Calculated properties

trigonal Ir-Co compound Ir₅Co₉ in P3m1, no. 156, Mn on the Co site (Mn_Co) (site 2 of 9), dopant: Mn, 3.7%
functional: r2SCAN
density of states within about 0.4 eV of the Fermi level: 0.907 states/eV per atom
spin polarisation near the Fermi level: -25.83 %
net spin moment of the cell: 58.24 μB
largest spin moment on one atom: 3.210 μB

orthorhombic V-Co compound V₅Co in Cmmm, no. 65, (010) facet, thickness t = 18.3 Å
functional: PBEsol
work function: 4.9 eV

Nb3WSi2C6 in P3m1, Sn substituting for Si (site 1 of 2), 1 in 6
functional: vdW-DF3-opt2
density of states within about 0.4 eV of the Fermi level: 0.436 states/eV per atom

tetragonal V-Rh-Pt compound V₅RhPt₄ in P4/mmm, no. 123, (110) facet, thickness t = 7.6 Å
functional: PBEsol
work function: 4.9 eV